Calculated properties

PET-MAD-S 1.6 (machine-learned potential) predicts that marcasite-type RuTe2 (Pnnm) (+2.4% uniaxial strain along [100]) has a strain energy of 4.906 meV per atom and a stress along the uniaxial loading direction (positive for tension) of 2.821 GPa.
PET-OMat-S (machine-learned potential) predicts that BaSrTi$_{2}$O$_{6}$ (BST50) (#225) (+1.6% [001] uniaxial strain, lateral dimensions fixed) has a strain energy of 2.792 meV per atom and a stress along the uniaxial loading direction (positive for tension) of 4.284 GPa.
SevenNet-l3i5 (machine-learned potential) predicts that Al$_{10}$WTa (#149) (+1.2% [11$\bar{2}$0] uniaxial strain) has a strain energy of 0.661 meV per atom and a stress along the uniaxial loading direction (positive for tension) of 1.109 GPa.
PET-MAD-S 1.6 (machine-learned potential) gives NiPdGeSi (#26) (biaxially strained by +1% in the (001) plane) a strain energy of 1.500 meV per atom and a mean in-plane normal stress in the tension-positive convention of 1.688 GPa.
PBE+D3 predicts that Bi$_{2}$Te (#164) (biaxially strained by -0.75% in the (0001) plane) has a strain energy of 0.376 meV per atom and a mean in-plane normal stress in the tension-positive convention of -0.262 GPa.
PBE gives SnZnCSe (#24) (-0.75% [010] uniaxial strain) a strain energy of 0.261 meV per atom and a stress along the uniaxial loading direction (positive for tension) of -0.491 GPa.
PET-OMat-S (machine-learned potential) predicts that alpha-quartz SiO2 (P3121) (-2.4% biaxial strain in the (0001) plane) has a strain energy of 4.722 meV per atom and a mean in-plane normal stress in the tension-positive convention of -2.394 GPa.
PET-OMAD-S (machine-learned potential) predicts that VTaO$_{5}$ (#11) (ε$_{biax}$ = +2% in the (100) plane, all other strains zero) has a strain energy of 14.23 meV per atom and a mean in-plane normal stress in the tension-positive convention of 8.537 GPa.
PBEsol gives GeSi$_{3}$ (#115) (biaxially strained by -1% in the (100) plane) a strain energy of 2.603 meV per atom and a mean in-plane normal stress in the tension-positive convention of -2.017 GPa.
PBE+D3(BJ) predicts that 2H-tungsten diselenide (ε$_{biax}$ = +2% in the (0001) plane, all other strains zero) has a strain energy of 10.90 meV per atom and a mean in-plane normal stress in the tension-positive convention of 4.410 GPa.
PBEsol predicts that CsCNS (#62) (biaxially strained by +0.5% in the (001) plane) has a strain energy of 0.014 meV per atom and a mean in-plane normal stress in the tension-positive convention of 0.102 GPa.
PET-OMAD-S (machine-learned potential) predicts that PtNa$_{2}$H$_{4}$ (#139) (biaxially strained by +3% in the (100) plane) has a strain energy of 3.584 meV per atom and a mean in-plane normal stress in the tension-positive convention of 1.402 GPa.
PET-MAD-S 1.6 (machine-learned potential) predicts that B$_{5}$AlN$_{6}$ (#146) (-1% [0001] uniaxial strain) has a strain energy of 1.413 meV per atom and a stress along the uniaxial loading direction (positive for tension) of -6.860 GPa.
PET-OMAD-S (machine-learned potential) predicts that Ta2O5 (Pmmn) (-0.75% biaxial strain in the (100) plane) (remark: doubtful) has a strain energy of 2.328 meV per atom and a mean in-plane normal stress in the tension-positive convention of -3.651 GPa.
MACE-MPA-0 (machine-learned potential) predicts that Mn$_{3}$CoLi$_{2}$O$_{8}$ (#166) (+3% [11$\bar{2}$0] uniaxial strain, lateral dimensions fixed) has a strain energy of 4.577 meV per atom and a stress along the uniaxial loading direction (positive for tension) of 5.074 GPa.
PBE+D3(BJ) predicts that W$_{2}$Se$_{3}$Te (#44) (biaxially strained by -0.5% in the (010) plane) has a strain energy of 0.730 meV per atom and a mean in-plane normal stress in the tension-positive convention of -1.059 GPa.
PBE gives SnPbCsI$_{5}$ (#69) (-0.5% [010] uniaxial strain) a strain energy of 0.084 meV per atom and a stress along the uniaxial loading direction (positive for tension) of -0.116 GPa.
PBE gives WSnO$_{5}$ (#26) (biaxially strained by +2% in the (100) plane) a strain energy of 4.360 meV per atom and a mean in-plane normal stress in the tension-positive convention of 2.038 GPa.
vdW-DF-cx predicts that fluorite MgF2 (Fm-3m) (-2% uniaxial strain along [110]) has a strain energy of 0.762 meV per atom and a stress along the uniaxial loading direction (positive for tension) of -1.216 GPa.
PET-MAD-S 1.6 (machine-learned potential) gives Al$_{2}$Mg$_{3}$N$_{4}$ (#15) (biaxially strained by -2.25% in the (010) plane) a strain energy of 5.535 meV per atom and a mean in-plane normal stress in the tension-positive convention of -3.580 GPa.
PET-MAD-S 1.6 (machine-learned potential) gives TaNbSb2O10 (Pm) (-2.4% biaxial strain in the (001) plane) a strain energy of 15.81 meV per atom and a mean in-plane normal stress in the tension-positive convention of -7.217 GPa.
GFN1-xTB (tight binding) predicts that TiC (titanium carbide) (#194) (biaxially strained by -1% in the (10$\bar{1}$0) plane) has a strain energy of 1.413 meV per atom and a mean in-plane normal stress in the tension-positive convention of -1.961 GPa.
MEAM (force field) predicts that L12 Fe3Pt (Pm-3m) (+1.2% biaxial strain in the (001) plane) has a strain energy of 1.372 meV per atom and a mean in-plane normal stress in the tension-positive convention of 1.358 GPa.
PBEsol predicts that InSc$_{3}$YN$_{5}$ (#160) (biaxially strained by +3.6% in the (0001) plane) has a strain energy of 39.34 meV per atom and a mean in-plane normal stress in the tension-positive convention of 13.85 GPa.